{"compound": "Hf3Ru2Pt", "space_group": "P4/mmm", "method": "PET-OMat-S (machine-learned potential)", "frequency of the lowest Γ-point optical mode (negative values denote imaginary frequencies) [1/cm]": 54.50}
{"compound": "HgSn4S5", "space_group": "R-3m", "method": "HSE06", "formation enthalpy [eV atom⁻¹]": -0.3}
{"compound": "wurtzite boron phosphide", "system": "+1% uniaxial strain parallel to [11-20]", "method": "PBEsol", "strain energy E_s [meV per atom]": 1.373, "axial stress under uniaxial loading (tensile positive) [GPa]": 3.916}
{"compound": "HfNb2Se6", "space_group": "P-31m", "method": "HSE06+D3(BJ)", "bulk elastic modulus [GPa]": 53}